Calculations on the recoil ejection of H from the surface of initially bare Mo(110), then modified (added H: 21.5 per nm²) (kick along the outward normal to the H atom, which has 2 H-Mo bonds to the surface and is outermost, 0.84 nm² cell at 0 K) with r2SCAN yield a mean length of its H–Mo bonds with the surface prior to the kick of 1.88 Å, a net atomic charge from Bader analysis of the H atom about to be kicked of -0.31 e and an average Bader charge on the bonded Mo neighbours prior to recoil of 0.48 e.